DFT (PBEsol) run on BaBeGeO4 [Cm] finished: E_f = -2.5 eV/atom
DFT (r2SCAN) run on In3Al2SbTe6 [C2/m] finished: aggregate compressional wave velocity V_P = 3.112 km/s, polycrystalline transverse sound velocity = 1.709 km/s, Debye temperature Θ_D from the average sound velocity = 182.7 K
HISS run on Pb4HgSe2Te3 [R3m] finished: theoretical E_gap = 1.1 eV
PET-MAD-S 1.6 (machine-learned potential) run on BeZn4S5 [I-4m2] finished: lowest q = 0 optical phonon frequency ν_opt (minus sign if imaginary) = 73.52 cm⁻¹, mean κ_lat (T = 300 K) = 22.30 W/m·K, 300 K lattice thermal conductivity (LTC) transverse to the c axis = 25.04 W/m·K, orientation-averaged phonon thermal conductivity at 300 K for isotopically pure material = 23.73 W/m·K
HSE12s run on Ca2AgCd [Fm-3m] finished: volume per atom = 28 A^3/atom
DFT (r2SCAN) run on Zr3NiN [Cmcm] finished: E_f = -1.1 eV/atom
HISS+SOC run on AgIrCu [P4/nmm] finished: theoretical E_gap = 0.0 eV
DFT (r2SCAN) run on Ta3Nb3MoW2Mn3 [Imm2] finished: density of states within about 0.4 eV of the Fermi energy = 0.634 states/eV per atom, frequency of the highest optical mode at Γ in the computed cell = 255.2 cm⁻¹, formation energy referenced to the F-43m phases of TaNbMoMn and TaNbWMn = -0.431 meV per atom
DFT (r2SCAN) run on Pd [R-3m] finished: phonon-limited basal-plane resistivity at 300 K = 15.76 uOhm cm, e-ph resistivity at 300 K (I ∥ c) = 25.31 uOhm cm, electron-phonon coupling constant λ = 0.571, average distance an electron travels between collisions at 300 K = 4.683 nm; vs measured: Pd (fcc, Fm-3m): resistivity = 10.8 μΩ cm (273 K)
hybrid DFT (HSE06) run on Na3F2Cl [P-3m1] finished: E_f = -2.5 eV/atom
PET-OMAD-S (machine-learned potential) run on NbTiMo2 [F-43m] finished: E_f = -0.1 eV/atom
r2SCAN+rVV10 run on W2TiMoSe8 [Pmm2] finished: volume per atom = 21 A^3/atom
PET-OMat-S (machine-learned potential) run on CaZnGa3 [I-4m2] finished: isotropic shear modulus μ (Hill approximation) = 26.50 GPa, VRH Young's modulus = 67.69 GPa, stiffness matrix element C11 = 78.31 GPa, stiffness matrix element C12 = 31.67 GPa, stiffness matrix element C13 = 34.67 GPa, stiffness matrix element C33 = 101.4 GPa
DFT (PBEsol) run on GaAlNP [P3m1], +3% uniaxial strain along [0001] finished: volume per atom = 16 A^3/atom
DFT (PBEsol) run on Pb3STeSe [C2/m] finished: volume per atom = 29 A^3/atom
GW (G0W0 from HSE06) run on SrSe3 [P-421m] finished: theoretical minimum direct band gap = 2.604 eV
DFT (PBEsol) run on YScPdCu [Amm2] finished: density of states within about 0.2 eV of the Fermi energy = 0.707 states/eV per atom, avg. Fermi velocity v_F = 3.605 10⁵ m/s, isotropic shear modulus μ (Hill approximation) = 26.96 GPa, VRH Young's modulus = 73.49 GPa, directionally averaged bare plasma frequency = 3.646 eV, directionally averaged resistivity–mean free path product = 15.54 10⁻¹⁶ Ω m²
hybrid DFT (HSE06) run on ZnSiN2 [I-42d], +2% biaxial strain in the (110) plane, other dimensions held (remark: without LO-TO splitting) finished: top zone-centre optical mode = 867 cm⁻¹
hybrid DFT (HSE06) run on V2Ir3Mg [P4/mmm] finished: theoretical E_gap = 0.0 eV
r2SCAN+rVV10 run on VS2 [R3m], -1.2% uniaxial strain along [1-100] finished: volume per atom = 17 A^3/atom
DD-RSH-CAM run on In2Te5 [I4/m] finished: theoretical E_gap = 1.7 eV
HSEsol run on RhPt2Zn [Cmmm] finished: polycrystalline transverse sound velocity = 2.634 km/s, Debye temperature Θ_D from the average sound velocity = 364.4 K
hybrid DFT (HSE06) run on V2NbCN2 [Imm2] finished: E_f = -0.8 eV/atom
DFT (PBEsol) run on CrHfWN3 [P3m1] finished: density of states within about 0.2 eV of the Fermi energy = 0.433 states/eV per atom, isotropic shear modulus μ (Hill approximation) = 186.1 GPa, VRH Young's modulus = 468.9 GPa, stiffness matrix element C11 = 605.0 GPa, stiffness matrix element C12 = 173.2 GPa, stiffness matrix element C13 = 168.5 GPa
PET-MAD-S 1.6 (machine-learned potential) run on Cs2KSc3Te6 [C2/m] finished: volume per atom = 35 A^3/atom
r2SCAN+rVV10 run on SnReS4 [Cm] (remark: without LO-TO splitting) finished: top zone-centre optical mode = 406 cm⁻¹
DFT (PBEsol) run on In2TiO5 [Cmcm] finished: directionally averaged hole effective mass (harmonic mean) = 1.475 mₑ, isotropic shear modulus μ (Hill approximation) = 51.20 GPa, VRH Young's modulus = 139.0 GPa, Poisson's ratio (Voigt–Reuss–Hill average) = 0.357, aggregate compressional wave velocity V_P = 6.437 km/s
DFT (r2SCAN) run on Lu2O2Te [P-3m1], -1% biaxial strain in the (10-10) plane finished: lowest q = 0 optical phonon frequency ν_opt (minus sign if imaginary) = 100.2 cm⁻¹
DFT (r2SCAN) run on Sn3PbSi2 [Imm2] finished: lowest q = 0 optical phonon frequency ν_opt (minus sign if imaginary) = 34.63 cm⁻¹
DFT (r2SCAN) run on Nb6TaAl [Cmmm] finished: theoretical E_gap = 0.0 eV
DFT (PBEsol) run on MgSbS2I [C2/m] finished: bulk modulus B_0 = 40 GPa
DFT (r2SCAN) run on Mg2LaAg [F-43m] finished: theoretical E_gap = 0.0 eV